Computed values

Compound & Space group & Theory & Remark & Result \\
\hline
SrAg2GeSe4 & No. 31 & r2SCAN+rVV10 shifted to the HSE06 gap & - & calculated energy difference ΔE (absorption onset minus band gap) 0.44 eV; direct optical absorption onset E_onset at 10 μm⁻¹ 2.68 eV; direct absorption coefficient at 589 nm 1.5 per μm; ideal solar cell efficiency η (thickness L = 0.5 μm, direct absorption) 16.8 % \\
LaNi3 & No. 166 & DFT (r2SCAN) & - & closest Ni–Ni contact distance 2.39 Å; first-neighbor distance r(La–Ni) 2.65 Å \\
CaPdAlGe2 & No. 119 & DFT (r2SCAN) & - & interband part of Im ε(ω) at a photon energy of 3 eV 18; interband part of Im ε(ω) at a photon energy of 5 eV 9.2 \\
AcBeZrN3 & No. 11 & r2SCAN + SOC & - & r2SCAN band gap with spin-orbit coupling 0.80 eV \\
Sc3Zn3Al & Imm2 & DFT (r2SCAN) & metallic, and in good metals electrons carry most of the heat & B/G ratio 1.49; longitudinal sound velocity vL 5.79 km/s; sound velocity vT (shear mode) 3.45 km/s; mean acoustic wave velocity 3.82 km/s; Debye temperature θD 430 K; minimum lattice thermal conductivity 1.0 W m⁻¹ K⁻¹ \\
CsHg2VCl8 & No. 2 & hybrid DFT (HSE06) & - & calculated smallest valence-to-conduction band separation at the same k-point 3.01 eV; calculated Eg (with SOC) 3.01 eV \\
RbHoGeS3 & P21/m & hybrid DFT (HSE06) & 4f levels left out & calculated band-gap energy 1.8 eV \\
CsAgSnF6 & No. 149 & DFT (r2SCAN) & - & B/G ratio 4.37; longitudinal sound velocity vL 2.69 km/s; sound velocity vT (shear mode) 1.13 km/s; mean acoustic wave velocity 1.27 km/s; Debye temperature θD 136 K; minimum lattice thermal conductivity 0.35 W m⁻¹ K⁻¹ \\
V3N2 & No. 167 & DFT (r2SCAN) & - & R at λ = 450 nm 56 %; R at λ = 550 nm 56 %; R at λ = 633 nm 59 %; R at λ = 650 nm 59 % \\
CaCr6S8 & No. 148 & DFT (r2SCAN) & - & magnetization M 0.0 μ_B/atom \\
Pd2AgAu & No. 74 & DFT (r2SCAN) & - & bare Drude plasma energy 5.66 eV; unscreened plasma energy (minimum over polarisation directions) 5.49 eV; negative of the ratio of the real to the imaginary part of the permittivity at 633 nm 0.46; solar absorptivity of the opaque material 35 %; VLT (10 nm film) 30 %; width of the hyperbolic region 0.00 eV \\
Hf4CrZn3 & No. 123 & DFT (r2SCAN) & - & plasma energy 2.75 eV; vF,rms 3.20 ×10⁵ m/s; ρ·λ 22.9 ×10⁻¹⁶ Ω m²; lowest plasma frequency ωp 1.47 eV; ħω_p (max) 3.21 eV; electrical resistivity times electron mean free path (ρ·λ) for transport along the best axis 17.3 ×10⁻¹⁶ Ω m² \\